DFT results

formula, space group, functional, remark, energy relative to the I4/mmm structure [meV/atom]
Nb2O5, P2/m, MACE-MPA-0+D3(BJ) (machine-learned potential), doubtful, -172.3
Ta2O5, Pbam, MACE-MPA-0 (machine-learned potential), -, -48.60